DFT results

PBEsol (partly with r2SCAN force constants) + T-matrix and Boltzmann transport run on 3C-SiC, tungsten replacing silicon, defects of charge +2, ignoring scattering from mobile carriers (remark: the same calculation in r2SCAN missed its lab check on dopants that give free carriers; the defect's scattering is probably a little low; from a small supercell, whose images affect the defect strongly) finished: threshold defect concentration (lowering the lattice thermal conductivity at 300 K by 10%) = 1e+18 cm⁻³, threshold defect concentration (lowering the lattice thermal conductivity at 300 K by 50%) = 2.9e+19 cm⁻³